{"formula": "VN3S2Br2", "sg": "P-1", "xc": "r²SCAN+rVV10", "n-type DOS effective mass [m_0]": 11, "300 K effective density of conduction-band states NC [per cm³]": 9.4e+20, "gap to the next-higher conduction band [eV]": 0.01, "hole effective mass [m_0]": 2.7, "hole DOS effective mass [m_0]": 4.0, "effective valence band density of states (300 K) [per cm³]": 2e+20}
{"formula": "Mn3Cr3Ti2O16", "sg": "P1", "xc": "r²SCAN+U", "n-type DOS effective mass [m_0]": 4.6, "300 K effective density of conduction-band states NC [per cm³]": 2.5e+20, "gap to the next-higher conduction band in the same spin channel [eV]": 0.11, "energy distance to the bottom of the conduction band of opposite spin [eV]": 1.55, "hole effective mass [m_0]": 6.9, "hole DOS effective mass [m_0]": 6.5}
{"formula": "K3NaCe2S6", "sg": "C2/m", "xc": "r²SCAN+rVV10", "n-type DOS effective mass [m_0]": 25, "300 K effective density of conduction-band states NC [per cm³]": 3.2e+21, "gap to the next-higher conduction band [eV]": 0.00, "hole effective mass [m_0]": 4.1, "hole DOS effective mass [m_0]": 13, "effective valence band density of states (300 K) [per cm³]": 1.2e+21}
{"formula": "Na4PmTb3Te8", "sg": "R-3m", "xc": "r²SCAN+rVV10", "n-type DOS effective mass [m_0]": 1.1, "300 K effective density of conduction-band states NC [per cm³]": 2.9e+19, "gap to the next-higher conduction band [eV]": 0.00, "hole effective mass [m_0]": 0.53, "hole DOS effective mass [m_0]": 1.1, "effective valence band density of states (300 K) [per cm³]": 2.7e+19}
{"formula": "C5H12MgN2O9", "sg": "P-1", "xc": "r²SCAN+rVV10", "n-type DOS effective mass [m_0]": 10, "300 K effective density of conduction-band states NC [per cm³]": 8.3e+20, "gap to the next-higher conduction band [eV]": 0.05, "hole effective mass [m_0]": 6.6, "hole DOS effective mass [m_0]": 7.9, "effective valence band density of states (300 K) [per cm³]": 5.6e+20}
{"formula": "Cs4RbF5", "sg": "I4/m", "xc": "r²SCAN", "n-type DOS effective mass [m_0]": 0.43, "300 K effective density of conduction-band states NC [per cm³]": 7.1e+18, "gap to the next-higher conduction band [eV]": 1.06, "hole effective mass [m_0]": 2.4, "hole DOS effective mass [m_0]": 6.0, "effective valence band density of states (300 K) [per cm³]": 3.7e+20}
{"formula": "Sr3NpO6", "sg": "R-3", "xc": "r²SCAN", "n-type DOS effective mass [m_0]": 26, "300 K effective density of conduction-band states NC [per cm³]": 3.2e+21, "gap to the next-higher conduction band in the same spin channel [eV]": 0.00, "energy distance to the bottom of the conduction band of opposite spin [eV]": 0.01, "hole DOS effective mass [m_0]": 29, "effective valence band density of states (300 K) [per cm³]": 3.9e+21}
{"formula": "Bi2Te3", "sg": "P-3m1", "xc": "r²SCAN+rVV10", "n-type DOS effective mass [m_0]": 0.22, "300 K effective density of conduction-band states NC [per cm³]": 2.7e+18, "gap to the next-higher conduction band [eV]": 0.33, "hole effective mass [m_0]": 0.40, "hole DOS effective mass [m_0]": 0.44, "effective valence band density of states (300 K) [per cm³]": 7.4e+18, "observed": "Bi2Te3 (R-3m): hole mass 0.21 m_e (300 K)"}
{"formula": "K3Sr(CO3)(PO4)", "sg": "P2_1/m", "xc": "r²SCAN", "n-type DOS effective mass [m_0]": 0.64, "300 K effective density of conduction-band states NC [per cm³]": 1.3e+19, "gap to the next-higher conduction band [eV]": 1.25, "hole effective mass [m_0]": 20, "hole DOS effective mass [m_0]": 17, "effective valence band density of states (300 K) [per cm³]": 1.7e+21}
{"formula": "Na4BiInO6", "sg": "C2", "xc": "r²SCAN", "n-type DOS effective mass [m_0]": 0.40, "300 K effective density of conduction-band states NC [per cm³]": 6.4e+18, "gap to the next-higher conduction band [eV]": 3.75, "hole effective mass [m_0]": 11, "hole DOS effective mass [m_0]": 24, "effective valence band density of states (300 K) [per cm³]": 3e+21}
{"formula": "TlAc(SeO4)2", "sg": "C2/m", "xc": "r²SCAN", "n-type DOS effective mass [m_0]": 0.66, "300 K effective density of conduction-band states NC [per cm³]": 1.3e+19, "gap to the next-higher conduction band [eV]": 1.04, "hole effective mass [m_0]": 4.9, "hole DOS effective mass [m_0]": 9.1, "effective valence band density of states (300 K) [per cm³]": 6.9e+20}
{"formula": "NaY2AgS4", "sg": "Imma", "xc": "r²SCAN", "n-type DOS effective mass [m_0]": 0.75, "300 K effective density of conduction-band states NC [per cm³]": 1.6e+19, "gap to the next-higher conduction band [eV]": 0.02, "hole effective mass [m_0]": 0.71, "hole DOS effective mass [m_0]": 1.5, "effective valence band density of states (300 K) [per cm³]": 4.7e+19}